La2MoO6 (I-42m), Mo 3d5/2 core level; DFT-HSE06; binding energy from the valence band top: 228.46 eV
Mo3S2Se2Te2 (P3m1), hole carriers; HSE06 + SOC; Seebeck coefficient at 600 K (doping 1e+18 per cm³): 15 μV/K; Seebeck coefficient at 600 K (doping 1e+19 per cm³): 16 μV/K; Seebeck coefficient at 600 K (doping 1e+20 per cm³): 19 μV/K; Seebeck coefficient at 600 K (doping 1e+21 per cm³): 23 μV/K